r2SCAN+rVV10 gives Ca2La3Bi3 (P6_3/mcm, hexagonal) an intraband plasma frequency of 1.58 eV, an RMS Fermi velocity of 3.05 ×10⁵ m/s, a ρλ of 66.7 ×10⁻¹⁶ Ω m², a minimum plasma frequency of 1.40 eV, a maximum plasma energy ħω_p of 1.89 eV and a figure of merit ρλ along the optimal transport axis of 49.8 ×10⁻¹⁶ Ω m². r2SCAN predicts that Y4Zn2InAl (R-3m, rhombohedral) has an intraband plasma frequency of 2.62 eV, an RMS Fermi velocity of 3.28 ×10⁵ m/s, a ρλ of 27.5 ×10⁻¹⁶ Ω m², a minimum plasma frequency of 2.34 eV, a maximum plasma energy ħω_p of 2.75 eV and a figure of merit ρλ along the optimal transport axis of 24.8 ×10⁻¹⁶ Ω m². r2SCAN predicts that TiPd4Zn2Sn (P4/mmm, tetragonal) has an intraband plasma frequency of 4.88 eV, an RMS Fermi velocity of 4.88 ×10⁵ m/s, a ρλ of 10.8 ×10⁻¹⁶ Ω m², a minimum plasma frequency of 4.78 eV, a maximum plasma energy ħω_p of 4.93 eV and a figure of merit ρλ along the optimal transport axis of 10.3 ×10⁻¹⁶ Ω m². r2SCAN predicts that Y2Ni4GeP3 (P4mm, tetragonal) has an intraband plasma frequency of 4.26 eV, an RMS Fermi velocity of 5.33 ×10⁵ m/s, a ρλ of 14.8 ×10⁻¹⁶ Ω m², a minimum plasma frequency of 4.07 eV, a maximum plasma energy ħω_p of 4.61 eV and a figure of merit ρλ along the optimal transport axis of 13.8 ×10⁻¹⁶ Ω m².